Simulation summary

Mn3RuSnSb3 (C2/c) by DFT (r2SCAN) => energy of formation -0.16 eV per atom
KCrVO6 (P-1, No. 2) by r²SCAN+rVV10 => energy of formation -2.18 eV per atom